Calculated properties

## orthorhombic V3Ag (space group No. 65)
r2SCAN results
3d orbital population per V atom (occupied states): 4.0
band center ε_3d − E_F of occupied V states: -1.46 eV
4d orbital population per Ag atom (occupied states): 9.8
band center ε_4d − E_F of occupied Ag states: -5.31 eV

## tetragonal Ba2NpS6 (space group No. 137)
r2SCAN+rVV10 results
average volume per atom: 26 A^3/atom